transition-state theory on rev-vdW-DF2//r2SCAN+rVV10 run on amorphous SiO2 film surface with an areal OH density of 4.1/nm², reaction [C6H5N]H* + MoO2Cl2 → [C6H5N]MoO2Cl* + HCl at a full inhibitor layer of aniline (bound by aniline + OH* → C6H6N* + H2O; 3.4 per nm²), supercell area 1.45 nm², p_gas = 10 Pa (remark: not checked against measurements; one patch of a glass that a learned potential made; the slab has a lower form; with estimated vibrations) finished: log10(k/s⁻¹) from the adsorbed state at 400 °C = -0.6